First-principles data

Within HISS, a (001) film of YAl (about 11 Å thick, with Ga for the outermost Al) is found to have a calculated electronic band gap of 0.00 eV.
CdSn₂I₆ in C2/m, No. 12 was studied in HSE06+D3, where its calculated electronic band gap equals 2.39 eV.
Within HSE, the (010) surface of Ti4TaRu in C2/m (11.1 Å film) is found to have a calculated electronic band gap of 0.00 eV.
Y₄HfRh₅ (110) in P4/mmm, No. 123 (9.4 Å film) was studied in r²SCAN, where its calculated electronic band gap equals 0.00 eV.
La₂Cu₂SO₃ in R3̄m, No. 166 was studied in PBEsol0, where its calculated electronic band gap equals 4.12 eV.
Within HSE12s, BaTiP₂O₈ in P3̄, No. 147 is found to have a calculated electronic band gap of 4.89 eV. Experimentally, BaTiP2O8 (phase not stated) has a band gap of 3.8 eV (298 K).
Y₅Ga₂Ge₂ in Cm, No. 8 was studied in HSE, where its calculated electronic band gap equals 0.00 eV.
LaAgF4 in P4/mmm was studied in GGA-PBEsol, where its calculated electronic band gap equals 2.68 eV.
BaSnS₃ in P4mm, No. 99 was studied in HSE, where its calculated electronic band gap equals 0.00 eV.
Within r²SCAN, the (010) surface of VGaO3 in Cmcm (6.0 Å film) (remark: not the ground state) is found to have a calculated electronic band gap of 0.18 eV.
BaAu₂SnSe₄ in I222, No. 23 was studied in evGW0@r2SCAN, where its calculated electronic band gap equals 1.92 eV.
Within HSE, Tl₂MnSiSe₄ in I4̄2m, No. 121 (remark: not the ground state) is found to have a calculated electronic band gap of 1.10 eV.